compound	symmetry	functional	mass per unit volume [g cm⁻³]	decomposition energy (negative if stable) [meV per atom]	cohesive energy (E_coh) [eV per atom]	total density of states (TDOS) at EF [per eV per atom]
BaMnSc₂S₅	P6₃/mmc	r2SCAN meta-GGA	3.32	244	4.93	0.15